Computed values

At the ωB97X-D3(BJ) level, gaseous TaOI⁺ (doublet, cation of: iodooxotantalum) shows a ZPVE of 0.097 eV.
According to ωB97X-D3(BJ), gaseous SiH2Cl2 (name: dichlorosilane (DCS)) has a ZPVE of 0.567 eV, a smallest harmonic wavenumber of 189 cm⁻¹ and a highest harmonic frequency ω_max of 2316 cm⁻¹.
According to ωB97X-D3(BJ), gaseous AsO2F⁻ (doublet, anion of: fluorodioxoarsenic) has a ZPVE of 0.199 eV.
At the ωB97X-D3(BJ) level, gaseous Ag(MeCp)⁺ (doublet, rearranged, cation of: (methylcyclopentadienyl)silver) shows a ZPVE of 2.983 eV.
At the ωB97X-D3(BJ) level, gaseous WOCl4(PMe3)⁺ (doublet, in loosely held pieces, cation of: tetrachlorooxo(trimethylphosphine)tungsten) shows a ZPVE of 3.357 eV.
At the ωB97X-D3(BJ) level, gaseous GeCl2(NMe2)⁺ (singlet, cation of: dichloro(dimethylamido)germanium) shows a ZPVE of 2.366 eV.
According to ωB97X-D3(BJ), gaseous Si(CF3)⁺ (singlet, rearranged, cation of: (trifluoromethyl)silicon) has a ZPVE of 0.340 eV and a highest harmonic frequency ω_max of 1435 cm⁻¹.
According to ωB97X-D3(BJ), gaseous GeCl3(OCH2CF3) (name: trichloro(2,2,2-trifluoroethoxy)germane) has a ZPVE of 1.442 eV.
According to ωB97X-D3(BJ), gaseous LaS⁺ (singlet, cation of: lanthanum monosulfide) has a ZPVE of 0.033 eV and a harmonic vibrational frequency of 539 cm⁻¹.
At the ωB97X-D3(BJ) level, gaseous AlMe3(NCMe)⁺ (doublet, cation of: (acetonitrile)trimethylaluminium) shows a ZPVE of 4.154 eV.
According to ωB97X-D3(BJ), gaseous Mo(PF3)⁺ (sextet, cation of: (trifluorophosphine)molybdenum) has a ZPVE of 0.284 eV, a smallest harmonic wavenumber of 130 cm⁻¹ and a highest harmonic frequency ω_max of 990 cm⁻¹.
At the ωB97X-D3(BJ) level, gaseous PbO⁻ (doublet, anion of: lead monoxide) shows a ZPVE of 0.043 eV and a harmonic vibrational frequency of 697 cm⁻¹.
According to ωB97X-D3(BJ), gaseous Rh(CO)3⁺ (singlet, cation of: tricarbonylrhodium) has a ZPVE of 0.675 eV, a smallest harmonic wavenumber of 65 cm⁻¹ and a highest harmonic frequency ω_max of 2333 cm⁻¹.
According to ωB97X-D3(BJ), gaseous Ni(OH)2⁺ (quartet, cation of: dihydroxonickel) has a ZPVE of 0.661 eV, a smallest harmonic wavenumber of 106 cm⁻¹ and a highest harmonic frequency ω_max of 3784 cm⁻¹.
According to ωB97X-D3(BJ), gaseous GeCl(NH2)⁺ (doublet, cation of: amidochlorogermanium) has a ZPVE of 0.727 eV, a smallest harmonic wavenumber of 178 cm⁻¹ and a highest harmonic frequency ω_max of 3666 cm⁻¹.
According to ωB97X-D3(BJ), gaseous TiF3(OH)⁺ (doublet, cation of: trifluoro(hydroxo)titanium) has a ZPVE of 0.496 eV, a smallest harmonic wavenumber of 52 cm⁻¹ and a highest harmonic frequency ω_max of 3600 cm⁻¹.